First-principles data

(Ba, Ta) co-doped monoclinic HfO₂ (P21/c) with 3.12% Ba and 6.25% Ta on the cation sites (stress-free, Hf₂₉Ta₂BaO₆₄ SQS supercell, one configuration) was studied in HSE06 (remark: not checked against measurements), where its minimum pseudocubic lattice parameter equals 5.147 Å, its intermediate-length cell edge in the pseudocubic setting equals 5.190 Å and its largest of the three pseudocubic cell lengths equals 5.314 Å.
The band of the bend of OH bonded to Si (mixed with the Si-O stretch of OH bonded to Si; motion of the slab's own bonds; 2 modes per cell) at the reacting site before the step O-H* + MoCl5 → O-MoCl4* + HCl on α-cristobalite SiO₂(101) surface with 4.9 single silanol groups per nm² (cell area 1.6 nm²) was studied in r²SCAN+rVV10, where its portion of the band attributable to the stated motion equals 60 %.